Simulation summary

With DD-r²SCANH with spin-orbit coupling, we obtain for HgGeF6 (P4_2/m) a computed bandgap energy of 6.8 eV.
Calculations on Cs3MnO4 (Pnma) with r²SCAN+U yield a computed bandgap energy of 2.4 eV.
With HSE06, we obtain for Ag2BeSiO4 (C2221) a computed bandgap energy of 2.7 eV.
With r²SCAN, we obtain for chalcopyrite CuAlS2 a computed bandgap energy of 2.3 eV. As measured, it has a band gap of 3.5 eV (chalcopyrite, 298 K).